DFT results

| crystal | case | method | remark | (+2/0) charge transition level above the VBM of orthorhombic HfO₂ [eV] | ε(+2/0) below the CBM of orthorhombic HfO₂ [eV] | +2/0 CTL referenced to the VBM of amorphous SiO₂ [eV] | E_CBM(a-SiO₂) − ε(+2/0) [eV] |
|---|---|---|---|---|---|---|---|
| single oxygen vacancy near the interface between (100)-oriented orthorhombic HfO₂ and the amorphous SiO₂ beneath it | 4.6 Å into the amorphous SiO2 from interface 2, at a site bonded to 2 Si | hybrid DFT (HSE06) | one site in one model; not converged with the cell's size; this method missed its lab check | 2.20 | 3.84 | 2.69 | 4.78 |